First-principles data

Q: What does transition-state theory on rev-vdW-DF2//r²SCAN+rVV10 (no better than guessing on published processes) give for the initial uptake of bis(ethylcyclopentadienyl)ruthenium after the inhibitor diethyl sulfide (100 Pa; a full layer wherever it stays) on adsorbate-free Cu(111) against model SiOCH (methylated a-SiO2, 2.8 Si-bound CH3 and 1.4 OH per square nanometre) (precursor at 10 Pa) (remark: this method missed its lab check on sticking probabilities; first steps on ideal surfaces, not a film's selectivity; one patch of a glass that a learned potential made; the limits are for a further step that takes 1 s or no time; the slab may have a lower form; this approach missed its lab check on selectivity; uptake on Cu(111) is rough; uptake on SiOCH may be too high)?
A: The lower bound on the uptake rate on Cu(111) relative to that on SiOCH at 150 °C, as log10 is 12.1, the lower bound on the uptake rate on Cu(111) relative to that on SiOCH at 250 °C, as log10 is 11.2, the lower bound on the uptake rate on Cu(111) relative to that on SiOCH at 350 °C, as log10 is 8.9, the maximum log10 ratio of uptake rates, Cu(111) over SiOCH, at 150 °C (upper bound) is 17.2, the maximum log10 ratio of uptake rates, Cu(111) over SiOCH, at 250 °C (upper bound) is 13.0 and the maximum log10 ratio of uptake rates, Cu(111) over SiOCH, at 350 °C (upper bound) is 10.4.